When a C dangling bond (backed by three Si) near the interface of SiO2 on the polar faces of 4H-SiC (model 3) (0.7 Å into the 4H-SiC from interface 2, the C face, (000-1), of 4H-SiC against SiO2, total charge +1, reaction: C-H → bare C + H in a nearby bond) is calculated with HISS (remark: one path at one site in one model; the bonds that change differ from those named; the same calculation in HSE06 missed its lab check), the energy of the initial state relative to the neutral passivated site alone and a hole at the valence edge of 4H-SiC is 0.05 eV and the energy of the transition state relative to the neutral passivated site alone and a hole at the valence edge of 4H-SiC is 3.17 eV.
We ran DFT (r2SCAN) on a 2D Al2Te3 monolayer of the α-In2Se3 structure type (in a form that is polar, but stacked as AbBaC, on the polar form's lattice) (remark: not checked against measurements) and found that its energy relative to the polar phase is 2.33 meV per 5-atom cell.
We ran r2SCAN-D4//ωB97X-D3(BJ) on the protolytic ligand substitution of SnCl4(g) with HN(CH3)2(g) that produces Sn(N(CH3)2)Cl3(g) and releases HCl(g) (remark: the same calculation in ωB97M-V missed its lab check on activation energies; the saddle lies below the separated products) and found that its enthalpic barrier at 298 K from infinitely separated reactants along the singlet reaction path is 22.8 kJ/mol.
We ran HSE06-D3//r2SCAN+rVV10 on SiHMe3 adsorbed on bare β-Si3N4(0001) (coverage 0.67 per nm², reacted: split into SiC2H7 (on N and Si) and CH3 (on Si), 1 Si-C bond opened) (remark: not checked against measurements; the surface is metastable, as it has a lower form; other products may be lower) and found that its reactive adsorption energy relative to the gas-phase molecule (negative = exothermic) is -4.59 eV.
When an O atom (in CH3O; bonded to C, and to Ta of the surface) of reacted SiMe3(OMe) (split into C3H9Si (on N) and CH3O (on Ta)) on TaN(100) (cubic, clean, distorted) (0.65 nm⁻² coverage) is calculated with r2SCAN ΔSCF on r2SCAN+rVV10 geometries (remark: its lab check passed, but had no case like this; the thin slab distorts; the surface is metastable, as it has a lower form; the slab is probably too thin, so it may be 0.4 eV off; other products may be lower), the BE(O 1s) relative to the Fermi edge with single-line experimental calibration is 531.59 eV.
When La at the coincidence interface of Cu(111) with β-Si3N4(0001) (one solute atom per 0.50 nm², matched at 9:1 surface cells, rotated by 0°, Si3N4 strained by -0.3% and -0.3%) is calculated with DFT (PBEsol) (remark: the same calculation in r2SCAN missed its lab check; an idealized interface, with no sites tried inside the Si3N4; the conductor would break within itself first; the fracture surfaces are metastable; includes a transfer of charge that parted faces wouldn't have), the ΔW_sep per solute atom (Rice-Wang), solute on the Si3N4 fracture surface, negative for embrittlement is -2.52 eV.
We ran DD-PBE0 on HSE06 geometries on Nb(Zr)-Ge(Zr) in monoclinic zirconia [#14] (charge 0, spin 1/2, about C1 symmetry, nucleus: Nb with 7 O at 1.94 to 2.30 Å, part of the defect, 3.88 Å from the atom with the most spin) (remark: transition-metal guests' couplings missed their lab check; this charge is never the stable one) and found that its ⁹³Nb isotropic hyperfine coupling constant is -8.73 MHz and its dipolar ⁹³Nb hyperfine coupling T (A∥ = A_iso + 2T) is 1.94 MHz.
When atomic N adsorbed on the clean InAs(110) surface (adsorbate density 0.64 nm^-2) is calculated with r2SCAN+rVV10 (remark: a bond of the surface opens), the substrate deformation energy E_def,sub is 1.46 eV, the ΔE_int of the deformed adsorbate and slab is -4.24 eV, the change in nonlocal dispersion energy on adsorption is -0.06 eV, the zero-point vibrational energy difference upon adsorption is 0.08 eV and the largest harmonic wavenumber of the adsorbed species is 767 cm^-1.
We ran LAK ΔSCF on r2SCAN geometries on an added N atom (bonded to 1 Ti at 1.77 Å and 2 Al at 1.83 to 1.92 Å; 1.9 Å into the amorphous Al2O3 from the electrode's outer plane) at N on O's site (1.9 Å into the amorphous Al2O3 from the electrode's outer plane) in a stack of amorphous Al2O3 between TiN(001) electrodes with 5.2 more O per nm² (remark: atoms' shifts narrowly missed their lab check; one small model of the interface; the stack has a lower, rebuilt form) and found that its N 1s CEBE (zero at EF, scale calibrated to one measured line) is 395.16 eV and its ΔEB(N 1s) relative to the electrode-interior average without the defect is -2.07 eV.
We ran r2SCAN on r2SCAN+rVV10 geometries on a Si atom (in Cl3Si; bonded to 3 Cl, and to Ge of the surface; one of 2 alike) of the adsorbed product of the step Si2Cl6 → SiCl3* + SiCl3* (SiCl3 = trichlorosilyl) on Ge(100)-p(2×2) (clean, buckled dimers) (0.78 nm⁻² coverage) (remark: the product may have lower forms) and found that its ground-state q_Bader(Si) is 2.15 e, its Si Bader charge (core-hole state, incl. hole charge) is 1.53 e, its Bader electron gain ΔN of the adsorbate in response to core ionization (overestimates the transferred charge) is 0.61 and its spread of initial-state Si 2p3/2 binding-energy shifts over like sites (maximum minus minimum) is 0.17 eV.
We ran r2SCAN+rVV10 on a Cl atom (bonded to Cl) of intact adsorbed Cl2 on hydroxyl-covered monoclinic HfO2(001) with a bridging OH density of 7.6 × 10¹⁴ cm⁻² (0.95 nm⁻² coverage) and found that its d_Cl-Cl is 2.07 Å and its height above the topmost non-hydrogen atom of the adsorbate-free surface is 2.7 Å.
When v(Ga)-Ti(Ga) in monoclinic gallium oxide (charge -2, on the Ga site with 4 O at 1.84 to 1.87 Å, atom: O with 3 Ga at 1.89 to 1.94 Å, 2.0 Å from the defect) is calculated with r2SCAN ΔSCF (remark: such values missed their lab check), the O 1s XPS chemical shift vs. the equivalent site in the defect-free crystal is -1.92 eV, the O 1s core-level shift with respect to the site-averaged pristine bulk value is -1.82 eV, the initial-state contribution to the O 1s core-level shift relative to the same site in the perfect crystal is -2.00 eV and the final-state contribution to the O 1s core-level shift relative to the same site in the perfect crystal is 0.08 eV.
When a surface Zn atom (bonded to 3 O, and to Cl of the adsorbate; level with the adsorbate-free surface's top heavy atom) beside intact adsorbed MoO2Cl2 on bare wurtzite ZnO(10-10) surface (0.75 nm⁻² coverage) is calculated with r2SCAN ΔSCF on r2SCAN+rVV10 geometries (remark: its lab check passed, but had no case like this; partly dissociated, with a bond stretched by over 18%; at best metastable, as a reacted form is lower), the ΔBE(Zn 2p3/2) vs. the substrate peak is 0.93 eV, the Zn 2p3/2 initial-state shift vs. the substrate line is 0.85 eV and the final-state component of the Zn 2p3/2 CLS (referenced to the substrate line) is 0.08 eV.
We ran hybrid DFT (HSE06) on Hf substituting for Se in free-standing monolayer 2H-MoSe2 (remark: a lower bound, as the guest's own compounds aren't counted; not checked against measurements) and found that its uncharged-defect formation energy (Mo-rich, μ_Hf from bulk hcp Hf) is 1.36 eV and its uncharged-defect formation energy (Se-rich, μ_Hf from bulk hcp Hf) is 2.52 eV.
When an adatom of Ga on free-standing monolayer 2H-WSe2 is calculated with r2SCAN+rVV10 (remark: such values missed their lab check), the (1+/0) charge transition level above the VBM is 1.26 eV, the (1+/0) charge transition level below the CBM is 0.44 eV, the charge-state transition energy E(+1/0) on the absolute vacuum scale is -4.08 eV, the (0/1−) charge transition level above the VBM is 2.00 eV, the (0/1−) charge transition level below the CBM is -0.30 eV and the charge-state transition energy E(0/-1) on the absolute vacuum scale is -3.35 eV.
We ran r2SCAN+rVV10 on r2SCAN geometries on decohesion between adjacent (111) planes in cubic lead selenide [#225] (interlayer spacing 1.78 Å at the cut, Se termination on one face and Pb on the other) (remark: not checked against measurements; may depend on the slab's thickness) and found that its Griffith work of fracture after relaxation in a 1×1 in-plane cell (both fracture surfaces together) is 2.15 J/m^2 and its rigid W_sep (both faces together, unrelaxed) is 2.91 J/m^2.
We ran rev-vdW-DF2 on the reaction SiH3CH3* → CH3* + SiH3* on Ru/Si-terminated CsCl-type RuSi(110) precovered with 3.1 PF3 per nm² (0.97 nm² of surface per periodic cell) (remark: the surface itself rearranges) and found that its dTS(C-Si), breaking bond is 2.35 Å, its abs(ν_imag) at the TS, rigid slab is 129 cm^-1, its net Bader charge on the adsorbate in the activated complex is -0.03 e and its E_ZPE(TS) − E_ZPE(IS) is -0.06 eV.
When Cu on Ga's site next to interstitial H in zinc-blende GaAs [F-43m] (charge -1, C3v symmetry, local vibrational mode: the 2nd highest of 2, a bend or wag of H across its bonds to As and Cu, 2-fold degenerate) is calculated with DFT (r2SCAN) (remark: less sure, as it changed much with one k-point), the wave number within the harmonic approximation is 400 cm^-1.
When Sr-doped antipolar orthorhombic Pbca Hf0.5Zr0.5O2 with 3.12% Sr on the cation sites and 1.56% charge-compensating O vacancies on the O sites (film constrained in plane to the (001) net of the polar phase, biaxially strained by 0%, own lowest-energy orientation, alloy modeled by one Zr16Hf15SrO63 SQS) is calculated with r2SCAN+rVV10, the ECN(O) is 3.4 and the mean O bond length is 2.140 Å.
We ran DFT (r2SCAN) on Ta on Al's site in InAl3As4 [P-43m] (an ordered alloy) (remark: the spin is unsure) and found that its N_unpaired (q = +2) is 0.0, its N_unpaired (q = +1) is 1, its N_unpaired (q = 0) is 2, its μ_Ta in the PAW sphere at defect charge state q = +1 is 0.69 μ_B and its μ_Ta in the PAW sphere at defect charge state q = 0 is 1.22 μ_B.
We ran HSE06 on r2SCAN geometries on S-site Se at the (111) ISF in cubic zinc sulfide [#216] (in the q = 0 charge state) (remark: not checked against measurements) and found that its segregation energy at the site closest to the fault plane (negative = bound) is 0.001 eV.
When the etch step *AlCl + HCl(g) → *AlCl-Cl + H (on 1 O) (HCl splitting its H-Cl bond) on chlorinated α-Al2O3(0001), with 5.1 terminal Cl and 5.1 bridging OH per nm² (1.37 nm² cell) is calculated with HSE06-D3(BJ)//r2SCAN+rVV10, the theoretical Eg of the thin slab before reaction, surface states included is 6.88 eV, the pre-reaction highest occupied energy level of the slab with respect to vacuum is -9.46 eV, the vacuum-aligned LUMO level of the starting slab is -2.58 eV, the theoretical HOMO–LUMO gap of the thin slab at the transition state, including surface states is 6.50 eV and the theoretical thin-slab band gap including surface states with the products adsorbed is 6.35 eV.
We ran DFT (r2SCAN) on V_N near the Si3N4/Al0.25Ga0.75N interface on the polar faces of Al0.25Ga0.75N (3.9 Å into the Al0.25Ga0.75N from interface 1, the metal face, (0001), of Al0.25Ga0.75N against Si3N4, at a site bonded to 4 Ga, Fermi level at the VBM of Al0.25Ga0.75N, against N2 molecules) (remark: one site in one model; not checked against measurements) and found that its formation energy (q = +3) is 1.42 eV, its formation energy (q = +2) is 1.51 eV, its formation energy (q = +1) is 1.57 eV, its formation energy (q = 0) is 3.92 eV and its formation energy (q = -1) is 6.61 eV.
When an O atom (of a hydroxyl; neighbours In at 2.19 Å (which has 5 O), In at 2.22 Å (6 O), In at 2.44 Å (6 O); H at 0.984 Å; 0.98 Å from the defect) at interstitial H (charge -1; as a hydroxyl; nearest metals In at 2.5 Å, In at 2.6 Å, In at 2.6 Å, In at 2.8 Å and In at 2.9 Å) in non-crystalline In-Zn oxide of metal composition In:Zn = 5:1 is calculated with HSE06 on r2SCAN geometries (remark: such values missed their lab check; a learned potential made the glass; it may ionize in a larger cell; metals trap two of the electrons, and in HSE06 such forms are almost never as stable as charge +1), the NQCC C_Q for ¹⁷O is -4.27 MHz and the electric field gradient asymmetry parameter is 0.45.